Computed values

Calculations on YRh4ZnAl2 [P4/mmm] with r²SCAN yield a mean Bader basin volume (Y) of 12.2 Å³, a mean Bader basin volume (Rh) of 20.1 Å³, a mean Bader basin volume (Zn) of 10.9 Å³ and a mean Bader basin volume (Al) of 7.5 Å³.
Calculations on Sr2Ag3Sn [Cm] with r²SCAN yield a mean Bader basin volume (Sr) of 20.6 Å³, a mean Bader basin volume (Ag) of 28.3 Å³ and a mean Bader basin volume (Sn) of 33.5 Å³.
With r²SCAN, we obtain for Fe3ZnAl4 [P4/mmm] a mean Bader basin volume (Fe) of 16.6 Å³, a mean Bader basin volume (Zn) of 15.4 Å³ and a mean Bader basin volume (Al) of 10.0 Å³.
With r²SCAN, we obtain for HfNbAs2Te2 [Imm2] a mean Bader basin volume (Hf) of 14.0 Å³, a mean Bader basin volume (Nb) of 14.6 Å³, a mean Bader basin volume (As) of 23.1 Å³ and a mean Bader basin volume (Te) of 29.1 Å³.
Calculations on Y2Co17 [R-3m] with r²SCAN yield a mean Bader basin volume (Y) of 14.0 Å³ and a mean Bader basin volume (Co) of 12.4 Å³.
With r²SCAN, we obtain for La6YAg5 [Cmmm] a mean Bader basin volume (La) of 26.4 Å³, a mean Bader basin volume (Y) of 24.2 Å³ and a mean Bader basin volume (Ag) of 32.3 Å³.
With r²SCAN, we obtain for ScRhIrAl [F-43m] a mean Bader basin volume (Sc) of 8.9 Å³, a mean Bader basin volume (Rh) of 19.9 Å³, a mean Bader basin volume (Ir) of 24.5 Å³ and a mean Bader basin volume (Al) of 6.1 Å³.
With r²SCAN, we obtain for Ca2In4Sn3 [C2/m] a mean Bader basin volume (Ca) of 14.9 Å³, a mean Bader basin volume (In) of 28.6 Å³ and a mean Bader basin volume (Sn) of 32.7 Å³.
Calculations on Cu2Cr3SbS8 [R-3m] with r²SCAN yield a mean Bader basin volume (Cu) of 13.9 Å³, a mean Bader basin volume (Cr) of 9.6 Å³, a mean Bader basin volume (Sb) of 15.2 Å³ and a mean Bader basin volume (S) of 22.5 Å³.
With r²SCAN, we obtain for ordered Ba0.5Sr0.5Pd2Ge [P-6m2] a mean Bader basin volume (Ba) of 28.1 Å³, a mean Bader basin volume (Sr) of 20.0 Å³, a mean Bader basin volume (Pd) of 22.4 Å³ and a mean Bader basin volume (Ge) of 21.6 Å³.
Calculations on ordered K0.5Na0.5CoCl3 [C2/c] with r²SCAN+U+rVV10 yield a mean Bader basin volume (K) of 21.0 Å³, a mean Bader basin volume (Na) of 9.7 Å³, a mean Bader basin volume (Co) of 13.1 Å³ and a mean Bader basin volume (Cl) of 35.0 Å³.
Calculations on V2S3 [P21/m] with r²SCAN yield a mean Bader basin volume (V) of 9.5 Å³ and a mean Bader basin volume (S) of 22.4 Å³.
Calculations on Cu4Al [I4/m] with r²SCAN yield a mean Bader basin volume (Cu) of 13.2 Å³ and a mean Bader basin volume (Al) of 7.0 Å³.
With r²SCAN, we obtain for TaCoNi2 [Pmmn] a mean Bader basin volume (Ta) of 12.7 Å³, a mean Bader basin volume (Co) of 11.7 Å³ and a mean Bader basin volume (Ni) of 12.0 Å³.
With r²SCAN, we obtain for La2ScSi2 [Immm] a mean Bader basin volume (La) of 25.9 Å³, a mean Bader basin volume (Sc) of 17.5 Å³ and a mean Bader basin volume (Si) of 29.8 Å³.
With r²SCAN, we obtain for Sr5Si3 [I4/mcm] a mean Bader basin volume (Sr) of 23.4 Å³ and a mean Bader basin volume (Si) of 47.0 Å³.
With r²SCAN+rVV10, we obtain for Ba3GeSe5 [Pnma] a mean Bader basin volume (Ba) of 27.7 Å³, a mean Bader basin volume (Ge) of 14.1 Å³ and a mean Bader basin volume (Se) of 36.0 Å³.
With r²SCAN, we obtain for Ca2Cu3GaGe4 [P-4m2] a mean Bader basin volume (Ca) of 13.6 Å³, a mean Bader basin volume (Cu) of 15.8 Å³, a mean Bader basin volume (Ga) of 16.7 Å³ and a mean Bader basin volume (Ge) of 21.3 Å³.
Calculations on Ti4MnIr [P4/mmm] with r²SCAN yield a mean Bader basin volume (Ti) of 12.2 Å³, a mean Bader basin volume (Mn) of 18.2 Å³ and a mean Bader basin volume (Ir) of 22.8 Å³.
With r²SCAN, we obtain for MnFe14Ga [Cmmm] a mean Bader basin volume (Mn) of 11.5 Å³, a mean Bader basin volume (Fe) of 11.9 Å³ and a mean Bader basin volume (Ga) of 13.3 Å³.
With r²SCAN, we obtain for PbTe5O11 [C2/c] a mean Bader basin volume (Pb) of 22.1 Å³, a mean Bader basin volume (Te) of 18.2 Å³ and a mean Bader basin volume (O) of 14.7 Å³.
Calculations on Sc8RhSn2 [Immm] with r²SCAN yield a mean Bader basin volume (Sc) of 15.0 Å³, a mean Bader basin volume (Rh) of 40.3 Å³ and a mean Bader basin volume (Sn) of 42.3 Å³.
Calculations on CaPtGa2Al [Imm2] with r²SCAN yield a mean Bader basin volume (Ca) of 14.0 Å³, a mean Bader basin volume (Pt) of 31.1 Å³, a mean Bader basin volume (Ga) of 20.5 Å³ and a mean Bader basin volume (Al) of 9.8 Å³.
Calculations on Zr4Co7Ga6 [Im-3m] with r²SCAN yield a mean Bader basin volume (Zr) of 13.7 Å³, a mean Bader basin volume (Co) of 14.3 Å³ and a mean Bader basin volume (Ga) of 15.7 Å³.